Calculated properties

[AM05] NaPbRhH6 in F-43m: conduction-band effective mass = 0.47 mₑ
[r2SCAN meta-GGA] Ba2Ag4CuGe3 in P-4m2, +1.5% biaxial strain parallel to (001), zero out-of-plane strain: mean distance to the closest neighbouring atom = 2.847 Å, minimum distance from Ge to its nearest neighbors = 2.648 Å, largest Ge–ligand distance in the first coordination shell = 2.715 Å